Computed values

VWC₂ in Pmm2 by r2SCAN meta-GGA (remark: doubtful) -> N(E) within ~0.4 eV of E_F 0.601 states/eV per atom